Computed values

CCCCCH(O)CH ring adsorbed on Mo(110)
functional: rev-vdW-DF2
remark: this method missed its lab check
formation energy (against H2O(g), CH4(g) and H2(g)): 6.27 eV

CH3CCH2 on Si-terminated tetragonal WSi2(112)
functional: r²SCAN+rVV10//rev-vdW-DF2
remark: the same calculation in rev-vdW-DF2 missed its lab check
formation energy (against CH4(g) and H2(g)): 2.37 eV

Ir(acac) adsorbed on Ir(111), acac: acetylacetonate
functional: rev-vdW-DF2
remark: this method missed its lab check
formation energy (against Ir(s), CH4(g), H2O(g) and H2(g)): 5.50 eV

CH3CC(O)CHC on Ru(0001)
functional: rev-vdW-DF2
remark: this method missed its lab check
formation energy (against CH4(g), H2O(g) and H2(g)): 4.68 eV

SiHI2/NbSi2(10-12) (Si-terminated)
functional: rev-vdW-DF2
remark: this method missed its lab check; some starts fell apart, so it may be short-lived
formation energy (against HI(g), SiH4(g) and H2(g)): -2.64 eV

SiCl2I adsorbate on Ru/Si-terminated RuSi(110) in the CsCl structure
functional: optB88-vdW//rev-vdW-DF2
remark: the same calculation in rev-vdW-DF2 missed its lab check
formation energy (against HCl(g), SiH4(g), HI(g) and H2(g)): -4.22 eV

V_O near the a-SiO2/a-InGaZnO4 interface, a-InGaZnO4 side, 0.8 Å from interface 1, local coordination 1 Ga + 1 In + 1 Si, Fermi level at the valence band maximum of a-InGaZnO4, O2 molecule reference
functional: HSE
remark: one site in one model; a lower structure may be missing; not checked against measurements
formation energy (charge +2): -1.47 eV

Al(N(CH3)3) adsorbed on Rh(111)
functional: rev-vdW-DF2
remark: this method missed its lab check
formation energy (against Al(s), CH4(g), NH3(g) and H2(g)): -0.11 eV

Mo(NH)F6* on the Mo/N-terminated β-Mo2N(001) surface
functional: optB88-vdW//rev-vdW-DF2
remark: the same calculation in rev-vdW-DF2 missed its lab check; some starts fell apart, so it may be short-lived
formation energy (against Mo(s), HF(g), NH3(g) and H2(g)): -5.79 eV

Rh(C2H5)(CO)2 on the mixed aluminum/rhodium-terminated RhAl (110) surface
functional: rev-vdW-DF2
remark: this method missed its lab check
formation energy (against Rh(s), CH4(g), H2O(g) and H2(g)): 3.71 eV

Ir(CH2CHCH2) on the mixed aluminum/iridium-terminated IrAl (110) surface
functional: RPBE//rev-vdW-DF2
remark: the same calculation in rev-vdW-DF2 missed its lab check
formation energy (against Ir(s), CH4(g) and H2(g)): 3.71 eV

near-interface oxygen vacancy at SiO2/4H-SiC(1-100), 3.2 Å into the amorphous SiO2 from interface 2, at a site bonded to 2 Si, Fermi level at the VBM of 4H-SiC, against O2 molecules
functional: r²SCAN
remark: one site in one model; not converged with the cell's size; not checked against measurements
formation energy (charge +2): 7.06 eV